r²SCAN gives Rb<sub>2</sub>La<sub>2</sub>IrO<sub>7</sub> (space group R-3c, rhombohedral) a maximum spin moment within an atomic sphere of 1.16 μB and a relative energy of the lowest-lying non-altermagnetic spin structure (lowest altermagnet taken as zero) of -14 meV per magnetic atom.

r²SCAN gives Ta<sub>5</sub>Ga<sub>2</sub>As (space group Fmmm, orthorhombic) an elastic stiffness C11 of 335 GPa, an elastic stiffness C12 of 120 GPa, an elastic stiffness C13 of 102 GPa, an elastic stiffness C22 of 390 GPa, an elastic stiffness C23 of 144 GPa and an elastic stiffness C33 of 364 GPa.

r2SCAN+U predicts that Cu<sub>2</sub>NiPaO<sub>6</sub> (space group C2/c, monoclinic) has a net spin moment of 0.00 μ_B/atom.

r²SCAN gives CrFeCoGe (space group Imm2, orthorhombic) (remark: metallic, and in good metals electrons carry most of the heat) a K/μ of 1.77, a longitudinal sound velocity of 5.91 km/s, a transverse speed of sound of 3.35 km/s, a v<sub>m</sub> of 3.73 km/s, a Debye temperature θ<sub>D</sub> of 488 K and a minimum phonon thermal conductivity of 1.4 W/m-K.